Calculated properties

With rev-vdW-DF2, we obtain for the reaction Mo(CH2CCH2)Cp(CO)2* → MoCp(CO)2* + CH2CCH2* on Mo(111) (remark: this method missed its lab check) an Ea from the adsorbed reactant of 0.68 eV.
Calculations on the reaction H2O(g) → OH* + H* (dissociative adsorption; OH goes to the Al adatom and H to the N rest atom) at an adatom and the nearest rest atom (bare Al and bare N) on clean (2×2)-reconstructed AlN(000-1) with aluminum adatoms (1.00 nm² cell) with rev-vdW-DF2//r2SCAN+rVV10 (remark: r2SCAN+rVV10 missed its lab check on barriers) yield a barrier height referenced to the adsorbed state of -0.03 eV, an apparent barrier referenced to separated reactants of -1.34 eV, a barrier for the reverse reaction of 2.19 eV and a max(Ej − Ei) over all states i and later states j of the reaction path of 0.00 eV.